Crystal & Case & Functional & Quadrupole coupling eQVzz/h of ³⁹K [MHz] & Field-gradient asymmetry η & Net spin on the atom (in its Voronoi cell) [electrons] & Net d spin on the atom (in its PAW sphere) [electrons] \\
\hline
low quartz (SiO₂) & interstitial potassium adjacent to boron at the silicon position (Kᵢ–B_Si), charge +1, spin 1/2, about C1 symmetry, nucleus: K with 7 O at 2.44 to 2.93 Å, part of the defect, 2.44 Å from the atom with the most spin & DFT-HSE06 & 3.74 & 0.30 & -0.001 & -0.001 \\